DFT results

At the r2SCAN+rVV10 level, the interface between Rh(111) and ε-TaN-structured TaN(10−11) shows an equilibrium interfacial distance d_0 of 1.68 Å. According to r2SCAN+rVV10, Ru(0001) on AlN(10−10) (wurtzite structure) has an equilibrium interfacial distance d_0 of 2.10 Å. At the r2SCAN+rVV10 level, the interface between Ir(111) and Ti-terminated CaTiO3(010) shows an equilibrium interfacial distance d_0 of 2.08 Å. At the r2SCAN+rVV10 level, the interface between Fe(110) and TiO2-terminated BaTiO3(001) shows an equilibrium interfacial distance d_0 of 1.95 Å.